First-principles data

| Formula | Symmetry | Functional | Result |
|---|---|---|---|
| Ba2Ir3AuSn4 | P-4m2 | DFT (r2SCAN) | 5d-projected local density of states at the Fermi level per eV per barium atom 0.57; 5d-projected local density of states at the Fermi level per eV per iridium atom 0.81; 5d-projected local density of states at the Fermi level per eV per gold atom 0.12; 5s-projected local density of states at the Fermi level per eV per tin atom 0.061; 5p-projected local density of states at the Fermi level per eV per tin atom 0.53 |
| Er7Au2Te2 | C2/m | DFT (r2SCAN) | 5d-projected local density of states at the Fermi level per eV per erbium atom 0.71; 5d-projected local density of states at the Fermi level per eV per gold atom 0.065; 5s-projected local density of states at the Fermi level per eV per tellurium atom 0.009; 5p-projected local density of states at the Fermi level per eV per tellurium atom 0.045 |
| MnTi4N5 | I4/m | DFT (r2SCAN) | 3d-projected local density of states at the Fermi level per eV per manganese atom 0.46; 3d-projected local density of states at the Fermi level per eV per titanium atom 0.65; 2p-projected local density of states at the Fermi level per eV per nitrogen atom 0.11 |
| Ti2AgZn3 | P4/mmm | DFT (r2SCAN) | 3d-projected local density of states at the Fermi level per eV per titanium atom 0.89; 4d-projected local density of states at the Fermi level per eV per silver atom 0.034; 3d-projected local density of states at the Fermi level per eV per zinc atom 0.013 |
| Pd2Au8Zn | C2/m | DFT (r2SCAN) | 4d-projected local density of states at the Fermi level per eV per palladium atom 0.38; 5d-projected local density of states at the Fermi level per eV per gold atom 0.092; 3d-projected local density of states at the Fermi level per eV per zinc atom 0.005 |
| Al4Si | I4/m | DFT (r2SCAN) | 3p-projected local density of states at the Fermi level per eV per aluminum atom 0.24; 3p-projected local density of states at the Fermi level per eV per silicon atom 0.29 |
| Y8FeAg2 | C2/m | DFT (r2SCAN) | 4d-projected local density of states at the Fermi level per eV per yttrium atom 0.71; 3d-projected local density of states at the Fermi level per eV per iron atom 0.35; 4d-projected local density of states at the Fermi level per eV per silver atom 0.046 |
| LiLa4Cd3 | I4/mmm | DFT (r2SCAN) | 5d-projected local density of states at the Fermi level per eV per lanthanum atom 1.38; 4f-projected local density of states at the Fermi level per eV per lanthanum atom 0.11; 4d-projected local density of states at the Fermi level per eV per cadmium atom 0.016 |
| Ta3Nb2 | I4/mmm | DFT (r2SCAN) | 5d-projected local density of states at the Fermi level per eV per tantalum atom 1.10; 4d-projected local density of states at the Fermi level per eV per niobium atom 1.18 |
| Y6AuC3 | P21/m | DFT (r2SCAN) | 4d-projected local density of states at the Fermi level per eV per yttrium atom 0.67; 5d-projected local density of states at the Fermi level per eV per gold atom 0.053; 2p-projected local density of states at the Fermi level per eV per carbon atom 0.11 |
| Sr4Ir6O19 | I23 | DFT (r2SCAN) | 4d-projected local density of states at the Fermi level per eV per strontium atom 0.022; 5d-projected local density of states at the Fermi level per eV per iridium atom 0.51; 2p-projected local density of states at the Fermi level per eV per oxygen atom 0.13 |
| Sc4Pd2CuAu | R-3m | DFT (r2SCAN) | 3d-projected local density of states at the Fermi level per eV per scandium atom 0.77; 4d-projected local density of states at the Fermi level per eV per palladium atom 0.21; 3d-projected local density of states at the Fermi level per eV per copper atom 0.10; 5d-projected local density of states at the Fermi level per eV per gold atom 0.12 |
| Ni5Ga3Ge2 | Cmcm | DFT (r2SCAN) | 3d-projected local density of states at the Fermi level per eV per nickel atom 0.45; 4s-projected local density of states at the Fermi level per eV per gallium atom 0.037; 4p-projected local density of states at the Fermi level per eV per gallium atom 0.19; 4s-projected local density of states at the Fermi level per eV per germanium atom 0.034; 4p-projected local density of states at the Fermi level per eV per germanium atom 0.22 |
| ScW6Mo5 | Immm | DFT (r2SCAN) | 3d-projected local density of states at the Fermi level per eV per scandium atom 0.47; 5d-projected local density of states at the Fermi level per eV per tungsten atom 0.48; 4d-projected local density of states at the Fermi level per eV per molybdenum atom 0.33 |
| Sc8CP3S3 | R-3m | DFT (r2SCAN) | 3d-projected local density of states at the Fermi level per eV per scandium atom 0.78; 2p-projected local density of states at the Fermi level per eV per carbon atom 0.030; 3p-projected local density of states at the Fermi level per eV per phosphorus atom 0.077; 3p-projected local density of states at the Fermi level per eV per sulfur atom 0.064 |
| Zr3Rh2Cu | P4/mmm | DFT (r2SCAN) | 4d-projected local density of states at the Fermi level per eV per zirconium atom 0.90; 4d-projected local density of states at the Fermi level per eV per rhodium atom 0.49; 3d-projected local density of states at the Fermi level per eV per copper atom 0.22 |